Calculated properties

Within LDA, polar orthorhombic (Pca21) HfO2 with Sc on 6.25% of the cation sites and V on 6.25% of the cation sites (stress-free, one quasi-random Hf28Sc2V2O64 cell, uniform polarization reversal with oxygen crossing the cation planes, through Pbcm) (remark: the same calculation in r2SCAN+rVV10 missed its lab check; real films switch at far lower fields) is found to have an intrinsic coercive field from the path's steepest slope (forward) of 16.0 MV/cm and an intrinsic coercive field from the path's steepest slope (backward) of 11.2 MV/cm.